Q: What does HSE06 give for missing O atom near the interface of amorphous La2O3 with amorphous HfO2 (0.5 Å into the a-HfO2 from interface 1) (remark: one site in one model; a lower structure may be missing; this method missed its lab check)?
A: The defect level (+2/+1) above E_V of a-La2O3 is 3.57 eV.

Q: What does TASK give for an O vacancy with added H near the interface of amorphous La2O3 on amorphous SiO2 (1.6 Å into the amorphous SiO2 from interface 1) (remark: one site in one model; the passivant doesn't stay bonded at the defect; its depth differs with its charge; the same calculation in HSE06 missed its lab check)?
A: The defect level (+1/-1) above E_V of a-La2O3 is 3.26 eV.